First-principles data

[r²SCAN+D3(BJ)] BiSb3Se3 [R-3m]: heat of formation = -0.24 eV atom⁻¹
[DFT (r2SCAN)] Ga2BaGeO6 [R-3], 33% unlike-species pairs, R-3 ordering: heat of formation = -2.20 eV atom⁻¹
[SevenNet-l3i5 (machine-learned potential)] TiMoCo10 [R-3]: heat of formation = -0.08 eV atom⁻¹
[SCAN] CsK2TlCl4 [P2/m]: heat of formation = -1.94 eV atom⁻¹
[optB88-vdW] GaNb3N [Cmcm] (remark: doubtful: it includes the strain energy of another functional's geometry): heat of formation = -0.76 eV atom⁻¹
[hybrid DFT (HSE06)] Cu2BaSi [Pmmn] (remark: doubtful: it includes the strain energy of another functional's geometry): heat of formation = -0.27 eV atom⁻¹
[MACE-MPA-0 (machine-learned potential)] KIrSe2 [R-3m]: heat of formation = -0.63 eV atom⁻¹
[hybrid DFT (HSE06)] NiPt2W3 [P4/mmm]: heat of formation = -0.06 eV atom⁻¹